Computed values

When an O atom (neighbours Ga at 1.87 Å (which has 4 O), In at 2.02 Å (4 O), Zn at 2.17 Å (4 O); 1.84 Å from the defect) at an O vacancy (charge +2; the missing O was bonded to 1 In, 2 Ga and 1 Zn; nearest metals Ga at 1.9 Å, Ga at 2.0 Å, Zn at 2.1 Å, In at 2.5 Å and Zn at 3.7 Å) in low-density a-InGaZnO4 (ρ = 5.24 g/cm³) is calculated with HSE06 ΔSCF on r2SCAN geometries (remark: not checked against measurements; a learned potential made the glass; includes a lasting rearrangement of the glass; without the cell's charged background, about 0.2 eV higher per unit of positive charge), the O 1s core-level binding energy shift relative to the O average in the defect-free film is -0.08 eV.